Calculated properties

1. cubic perovskite PbSnO$_3$: PBE ν (Hill average) 0.266, polycrystalline longitudinal sound velocity 5.335 km/s, transverse sound velocity v$_t$ of the polycrystalline aggregate 3.012 km/s, elastic-constant Debye temperature T$_D$ 413.6 K
2. TiW [Cmmm, #65]: r2SCAN+rVV10 DOS within ~0.2 eV of E$_F$ 1.276 states/eV per atom, average Fermi velocity 4.272 10⁵ m/s
3. RbSr$_3$AsSe$_2$ [P4/mmm, #123], (001) plane strained biaxially by -3%: revPBE DOS within ~0.2 eV of E$_F$ 0.206 states/eV per atom
4. WMo3 [P4/mmm], +0.75% biaxial strain in the (001) plane: MACE-MPA-0 (machine-learned potential) volume 15.9 Å³ per atom
5. NbZrTaSe$_6$ [P3m1, #156]: PBE formation energy -0.59 eV atom⁻¹
6. cotunnite-type SnCl$_2$: rev-vdW-DF2 hole effective mass (harmonic mean over directions) 1.406 m₀
7. CoAg [Pm$\bar{3}$m, #221]: PBE volume 14.4 Å³ per atom
8. Zr$_2$CAl MAX phase [P6$_3$/mmc, #194]: PBEsol volume 17.0 Å³ per atom